Computed values

compound; theory; remark; activation barrier relative to the adsorbed reactant [eV]; ETS − E(gas-phase reactant) [eV]
reaction AlCl* → Al* + Cl* on Al-terminated D023-ZrAl3(110); r2SCAN+rVV10//rev-vdW-DF2; the same calculation in rev-vdW-DF2 missed its lab check; 0.42; -1.92